## rhombohedral Lu2AsBi [#166], biaxially strained by +2.4% in the (0001) plane, cell otherwise fixed
OFR2 results
density of states within about 0.2 eV of the Fermi energy: 0.143 states/eV per atom
strain energy per atom: 14.62 meV/atom
mean in-plane normal stress in the tension-positive convention: 3.678 GPa

## CuAl2-type NiTa2, keeping the Ta2Si lattice
DFT (LDA) results
density of states within about 0.2 eV of the Fermi energy: 1.109 states/eV per atom

## tetragonal Pd5MnP [#123]
AM05 results
density of states within about 0.2 eV of the Fermi energy: 0.288 states/eV per atom
spin polarization near the Fermi level: 47.74 %
maximum site-projected spin moment: 3.893 μ_B

## tetragonal IrCrTa2 [#123], biaxially strained by -1.2% in the (001) plane
DFT-HSE06 results
density of states within about 0.2 eV of the Fermi energy: 0.465 states/eV per atom
average band velocity magnitude at EF: 4.288 10⁵ m/s

## hexagonal InZnV4N2 [#187]
r²SCAN+rVV10+SOC results
density of states within about 0.2 eV of the Fermi energy: 0.693 states/eV per atom

## trigonal TaHf2Se3Te3 [#156], biaxially strained by -4.5% in the (0001) plane
rVV10 results
remark: doubtful
density of states within about 0.2 eV of the Fermi energy: 0.481 states/eV per atom

## tetragonal AlZn2YMg [#119], keeping the MgYZn2In lattice
DFT-PBEsol results
density of states within about 0.2 eV of the Fermi energy: 0.504 states/eV per atom

## rhombohedral PbSi3Ge4 [#160], biaxially strained by -2.25% in the (0001) plane
DFT-HSE06 results
density of states within about 0.2 eV of the Fermi energy: 0.118 states/eV per atom
strain energy per atom: 11.78 meV/atom
mean in-plane normal stress in the tension-positive convention: -3.615 GPa

## tetragonal AlGa2ZnBa [#119]
optB88-vdW results
density of states within about 0.2 eV of the Fermi energy: 0.330 states/eV per atom

## Ti4IrAu [P4/mmm], on the lattice of Ti4IrCu
DFT-PBEsol results
density of states within about 0.2 eV of the Fermi energy: 0.490 states/eV per atom

## rhombohedral Hf2Mg3 [#166]
TM results
density of states within about 0.2 eV of the Fermi energy: 0.549 states/eV per atom

## cubic In2RhLi [#225]
vdW-DF results
density of states within about 0.2 eV of the Fermi energy: 0.446 states/eV per atom
average band velocity magnitude at EF: 7.779 10⁵ m/s